{"formula": "SrTiO3 (strontium titanate)", "sg": "Amm2", "xc": "rigid-ion Morse (force field)", "structural energy difference relative to the P4mm form [meV atom⁻¹]": 0.00}
{"formula": "rhombohedral barium titanate", "xc": "PET-MAD-S 1.6 (machine-learned potential)", "structural energy difference relative to the P4mm form [meV atom⁻¹]": -3.55}
{"formula": "cubic lead titanate", "case": "relaxed from Pmmm", "xc": "DFT (r2SCAN)", "structural energy difference relative to the P4mm form [meV atom⁻¹]": 21.85}